Within LAK, CaFeSi2O6 (C2/c) (spins ferromagnetic) is found to have a largest on-site spin moment of 3.696 μB.

Within PBEsol, ZnCdSe4 (P21/c) (remark: without LO-TO splitting) is found to have a highest Γ-point phonon frequency of 261 cm-1.

the strontium tantalum oxide SrTa2O6 (C2/m) was studied in BEEF-vdW, where its m_e* equals 1.22 mₑ.

C6H8N2 (P21/c) (at 6 GPa) was studied in r²SCAN+D3(BJ), where its calculated minimum direct band gap equals 2.591 eV.

AlGeTe3 (P-31m) was studied in HSE06, where its calculated minimum direct band gap equals 1.770 eV.

L12 NbRu3 (-1.2% uniaxial strain along [110]) was studied in PET-OMat-S (machine-learned potential), where its energy relative to the unstrained structure equals 2.159 meV/atom and its uniaxial stress σ (positive in tension) equals -3.958 GPa.

Within PBEsol, the Nb-Ni compound NbNi4 (R-3m) is found to have a ΔH_f of 0.1 eV/atom.

the Sc-Zr-Ta-Co compound Sc4ZrTaCo6 (I4/mmm) was studied in PBEsol, where its DOS near E_F (about ±0.4 eV) equals 0.757 states/eV per atom, its spin polarization P close to the Fermi level equals 8.56 %, its G_Hill equals 59.39 GPa, its E_VRH equals 155.4 GPa, its elastic constant C11 equals 225.1 GPa and its elastic constant C12 equals 105.8 GPa.